Crystal, Symmetry, System, Theory, Result
L10 AuCu, P4/mmm, -2.4% uniaxial strain along [001], revTPSS, mean density of states in a window of roughly ±0.2 eV centred on E_F 0.296 states/eV per atom
GaNi2Co, No. 123, -, PBEsol+SOC, mean density of states in a window of roughly ±0.2 eV centred on E_F 1.195 states/eV per atom; largest on-site spin moment 1.323 μ_B; max. abs. orbital moment on a single atom 0.103 μ_B
Zn3Ba, No. 123, -, DFT (r2SCAN), mean density of states in a window of roughly ±0.2 eV centred on E_F 0.545 states/eV per atom; direction-averaged Drude plasma frequency 5.827 eV; unscreened plasma energy in the basal plane 6.593 eV; intraband plasma frequency ω_p (E ∥ c) 3.864 eV; direction-averaged resistivity scaling figure of merit (ρ_0λ) 12.09 10⁻¹⁶ Ω m²; ρλ figure of merit for basal-plane transport 9.709 10⁻¹⁶ Ω m²
NiLaSb, No. 194, -, DFT-PBEsol, mean density of states in a window of roughly ±0.2 eV centred on E_F 0.506 states/eV per atom